Computed values

The etch step *AlCl + *Cl → AlCl2(g) (the Al is an adatom, and takes Cl from the terrace) on NiAl(110) with 6.5 Cl per nm² on its terrace (0.92 nm² cell) was studied in r²SCAN+rVV10, where its Bader charge of the reacting Ni atom at the transition state equals -1.60 e and its Bader charge of the reacting Cl atom at the transition state equals -0.79 e.